Calculated properties

We ran MACE-MPA-0 (machine-learned potential) on CaAu2Se4 (I41/a) and found that its elastic stiffness c44 is 12.56 GPa, its Poisson's ratio from the Hill-averaged bulk and shear moduli is 0.380, its polycrystalline longitudinal elastic wave velocity vl is 2.910 km/s, its aggregate shear-wave velocity VS is 1.280 km/s and its Debye temperature derived from elastic moduli is 146.3 K.
When SrHgF3 (R3c) is calculated with PET-MAD-S 1.6 (machine-learned potential), the elastic stiffness c44 is 14.39 GPa.
When Al₂GaIn₂Sb₅ (R3m) is calculated with PET-MAD-S 1.6 (machine-learned potential), the elastic stiffness c44 is 21.08 GPa.
When anti-Ruddlesden-Popper Ba₄Sb₂O is calculated with PET-OMat-S+D3(BJ) (machine-learned potential), the elastic stiffness c44 is 16.52 GPa.
When bismuth nickel oxide (R3c) is calculated with MACE-MPA-0 (machine-learned potential) (remark: doubtful: it relaxed to a cell whose proportions differ from the given one's by over 8%), the elastic stiffness c44 is 70.46 GPa.
When Pb3Si3CGe5 (P3m1) is calculated with PET-OMat-S (machine-learned potential), the elastic stiffness c44 is 26.33 GPa.
When Sc₄Sb₂O (I4/mmm) is calculated with MACE-MPA-0 (machine-learned potential), the elastic stiffness c44 is 3.35 GPa.
When Al₃NiCoAg (P3m1) is calculated with PET-OMat-S (machine-learned potential), the elastic stiffness c44 is 48.46 GPa, the Poisson's ratio from the Hill-averaged bulk and shear moduli is 0.336, the polycrystalline longitudinal elastic wave velocity vl is 5.588 km/s, the aggregate shear-wave velocity VS is 2.774 km/s and the Debye temperature derived from elastic moduli is 390.8 K.